intermetallic Y2Pd6Al (No. 12) was studied in PBEsol, where its enthalpy of formation equals -0.9 eV/atom. the lead tantalum tin oxide Pb3TaSn2O9 (No. 164) was studied in MACE-MPA-0 (machine-learned potential), where its enthalpy of formation equals -1.8 eV/atom. Within optB86b-vdW, the platinum vanadium tin sulfide PtV2SnS8 (No. 10) (remark: doubtful: it includes the strain energy of another functional's geometry) is found to have an enthalpy of formation of -0.7 eV/atom. Within rev-vdW-DF2, the hafnium titanium molybdenum sulfide HfTi3MoS10 (No. 156) is found to have an enthalpy of formation of -1.4 eV/atom. the platinum nickel germanide Pt5NiGe3 (No. 38) was studied in PBEsol, where its enthalpy of formation equals -0.4 eV/atom. Within OFR2, K4Cd4As2BiSb (No. 107) (remark: doubtful: it includes the strain energy of another functional's geometry) is found to have an enthalpy of formation of -0.4 eV/atom. the calcium manganese iodide Ca2MnI6 (No. 162) was studied in r2SCAN+rVV10, where its enthalpy of formation equals -1.8 eV/atom. ordered Sr0.8Ca0.2O (No. 87) was studied in PBEsol, where its enthalpy of formation equals -2.9 eV/atom.